Simulation summary

Mg2ZnN2 (space group #139), +1% uniaxial strain along [100] | PET-OMAD-S (machine-learned potential) | volume 12 Å³/atom
Co4Al3GaGe4 (space group #107) | r²SCAN | formation energy -0.2 eV/atom
CsNaPH (space group #156), at 3 GPa | r²SCAN | lattice constant a 4.957 Å | lattice constant c 4.489 Å | density 3.265 g/cm³ | mean distance to the nearest neighbour 2.177 Å | shortest distance from H to its first shell of neighbours 1.435 Å | longest distance from H to its first shell of neighbours 1.435 Å
YAgCu (space group #107) | GGA-PBEsol | lowest optical phonon at the zone centre (negative if imaginary) 118.7 cm⁻¹ | resistivity from phonons at 300 K (in the basal plane) 12.02 μΩ cm | resistivity from phonons at 300 K (along c) 15.91 μΩ cm | electron-phonon coupling constant λ 0.237 | electrons' mean free path at 300 K 11.61 nm
Ag2Ga2STe3 (space group #5), at 1.5 GPa | PET-MAD-S 1.6 (machine-learned potential) | lowest optical phonon at the zone centre (negative if imaginary) 24.99 cm⁻¹
AuSn (space group #191), on the lattice of CuSn | r²SCAN (remark: without LO-TO splitting) | highest zone-center phonon 242 cm-1
V2WRh (space group #123), on the lattice of Ti2WRh | r²SCAN (remark: doubtful) | resistivity at 300 K 140 μΩ cm
CuIr2Sn2 (space group C2/m) | HSE06 | density of states within about 0.4 eV of the Fermi level 0.406 states/eV per atom